## TiV₃C₄ (Pm3̄m)
r²SCAN results
calculated energy gap: 0.00 eV